HSE06-D3(BJ)//r²SCAN+rVV10 run on bare monoclinic HfO2(001), etch step SF4(g) → F (on 1 Hf) + F (on 2 Hf) + SF2 (on 1 O), with the surface's Hf-O parted (SF4 breaking its S-F bond), 1.06 nm² cell (remark: not checked against measurements; the surface is metastable, as it has a lower form) finished: reaction energy (from the separated reactants to the product) = -4.93 eV
PBEsol ΔSCF on r²SCAN+rVV10 geometries run on pristine Ru(0001), Hf atom (bonded to 4 O, and to Ru of the surface) of intact adsorbed Hf(OiPr)4, coverage 0.63 per nm² (remark: its lab check passed, but had no case like this; its calibration, in a metal, may not carry over; less sure for a transition metal in a compound) finished: core-level Hf 4f7/2 binding energy (from the Fermi level, calibrated to one measured line) = 14.90 eV
DD-PBE0 on HSE06 geometries run on ordered Hf₀.₅Zr₀.₅O₂ [Pc, No. 7], Pt substitutional on Hf, polar orthorhombic phase, Hf and Zr in alternate (001) planes, charge +1, spin 1/2, about C1 symmetry, nucleus: Pt with 6 O at 1.92 to 2.06 Å, part of the defect, 1.92 Å from the atom with the most spin (remark: transition-metal guests' couplings missed their lab check; the orbital term is left out, and may be large) finished: axial ¹⁹⁵Pt hyperfine coupling b (A∥ = a + 2b) = -138 MHz
r²SCAN+rVV10 run on amorphous InGaZnO₄ with a surface OH density of 6.9 nm⁻², band of the bend of NH bonded to C and Si (the lower in wavenumber of 2 such; one mode per cell) at the reacting site before the step O-SiH2(NHtBu)* + H2O → O-SiH2(OH)* + tBuNH2 (earlier: SiH2(NHtBu)2 binds at O-H and loses NHtBu as tBuNH2), 1.2 nm² cell (remark: such values missed their lab check in r2SCAN+rVV10; one small patch, and a learned potential made the glass) finished: harmonic wavenumber = 874 cm-1
ωB97X-D3(BJ) run on transition state for gas-phase ligand exchange between MoO₂Br₂ and Ga(CH₃)₃ to give MoO₂(CH₃)Br and Ga(CH₃)₂Br, singlet path finished: Mo-Br distance (breaking bond) = 2.41 Å, Mo-Br Mayer bond order (breaking bond) = 1.07, Ga-C distance (breaking bond) = 2.04 Å, Ga-C Mayer bond order (breaking bond) = 0.79, Mo-C distance (forming bond) = 2.89 Å, Mo-C Mayer bond order (forming bond) = 0.30
r²SCAN + one-dimensional multiphonon theory with HSE06 coupling run on β-Ga2O3 [C2/m], C on O's site next to a vacancy of O, on the O site with 4 Ga neighbours at a mean 2.01 Å and the O site with 3 Ga neighbours at a mean 1.87 Å, net spin 1 μB at charge -1 and 0 μB at charge -2, in a metastable form at charge -1 (remark: one charge is never the lowest (negative U); the carrier changes its orbital on the way; such values missed their lab check badly, and real capture can be far faster) finished: direct multiphonon capture cross-section at 300 K (electron capture at charge -1) = 1.4e-18 cm²
PBEsol on HSE06 geometries run on zinc-blende gallium(III) phosphide, pair made of a Si substitutional on Ga and an O substitutional on P, charge -1, spin 1/2, about C1 symmetry, nucleus: P with 4 Ga at 2.35 to 2.57 Å, 5.22 Å from the atom with the most spin (remark: this charge is never the stable one) finished: net spin on the atom (in its Voronoi cell) = 0.050 electrons
HSE06 on r²SCAN geometries run on a-Ga-Zn-O (cation ratio Ga:Zn = 5:1), O atom (bonded to 2 Ga and 1 Zn; 2.79 Å from the defect) at an O vacancy holding one H (charge +1; as H on metal; the missing O was bonded to 3 Ga; nearest metals Ga at 1.6 Å, Ga at 1.9 Å, Ga at 3.0 Å, Ga at 3.2 Å and Ga at 3.6 Å) (remark: such values missed their lab check; a learned potential made the glass; includes a lasting rearrangement of the glass) finished: quadrupole coupling C_Q of ¹⁷O = -6.31 MHz
r²SCAN+rVV10 run on amorphous GeSe2, reaction Ge-Se + HF → Ge-F + H-Se of one molecule with one Ge-Se bond, mean over 3 typical bonds (remark: this method missed its lab check on reaction energies; a learned potential made the glass; at some sites it includes a lasting rearrangement of the glass) finished: reaction energy (from the free gas and the empty glass, negative if favourable) = 0.27 eV
PBEsol run on Pb-doped Sr₄Ti₃O₁₀ (Ruddlesden-Popper phase, 4 Sr replaced per 2 formula units), lowest arrangement found, stress-free, space group P1, the ideal Ruddlesden-Popper cell's axes a ≤ b (remark: not checked against measurements; the cell is polar, so this may be a frozen ferroelectric's response; includes local shifts around the defects) finished: ionic polarization from formal charges = 5.7 μC/cm²
LAK on r²SCAN geometries run on antimony-doped R3m InGaZnO₄ with a dopant concentration of 1.4×10²¹ cm⁻³ (11.1% of the zinc sites), crystal with Ga and Zn in separate layers, periodic array of neutral dopants, at the undoped r2SCAN lattice, site symmetry m, no spin-orbit coupling (remark: not checked against measurements; another form is close in energy, and other methods may prefer it) finished: Fermi level above the conduction band edge (undoped host with as many electrons in rigid bands) = 1.309 eV, density of states at the Fermi level (undoped host with as many electrons in rigid bands) = 2.1e+21 per eV per cm³
B3LYP-D4/C-PCM run on the second transition state in the aqueous cleavage of the Si-O bond of SiH(SiH3)2-OH (a cluster model of silicon) by water, 3 further explicit waters, in pure water, associative path; at this point: H transfer finished: Si-O distance (bond to the leaving group) = 1.787 Å, magnitude of the imaginary frequency = 498 cm-1
r²SCAN+rVV10 run on freestanding AlN thin film with (0001) orientation and 7 cation layers derived from the wurtzite structure (P63mc), 2×2 cell, with 3 × (OH⁻ added on the positive face and H⁺ added on the negative face), doped with 1 La for Al per 33 Å² cell, dopants in the outermost cation layer at the polarization's negative face (remark: not checked against measurements; includes a lasting rearrangement of the host) finished: mean change on doping in the bond vectors of cation layer 7 (counted from the polarization's positive face) = 0.52 Å
LAK on r²SCAN geometries run on a-In-Zn-O (cation ratio In:Zn = 1:2), O atom (bonded to 2 In and 2 Zn at 1.92 to 2.26 Å), defect-free, quenched sample 6 (remark: such values missed their lab check; a learned potential made the glass) finished: quadrupole coupling C_Q of ¹⁷O = 2.19 MHz
HSE06 run on an N dangling bond (backed by two Si) with S in place of the N near the interface of Si3N4 on the polar faces of GaN, 2.7 Å into the amorphous Si3N4 from interface 1, the Ga face, (0001), of GaN against Si3N4 (remark: one site in one model) finished: net spin moment (charge state 0) = 0.00 μB, length of the S atom's shortest bond, to Si (charge state 0) = 2.053 Å, intrinsic atomic orbital (IAO) charge of the S atom (charge state 0) = -0.35 e
optB88-vdW//rev-vdW-DF2 run on Ir(cyclo[CCH₂CH₂CHCHCH₂CH₂CH])(EtCp) on the Ir(100) surface (remark: the same calculation in rev-vdW-DF2 missed its lab check; an adsorbate's ring lies on the surface, and has nearly left its metal) finished: formation energy (against Ir(s), CH4(g) and H2(g)) = 10.88 eV